compound; symmetry; method; remark; ΔHf [eV per atom]
hexagonal Sc3CoCd; P63/mmc; vdW-DF-cx; doubtful: it includes the strain energy of another functional's geometry; -0.22
HfTaSnTe6; P3m1; HSE06+D3(BJ); doubtful: it includes the strain energy of another functional's geometry; -0.43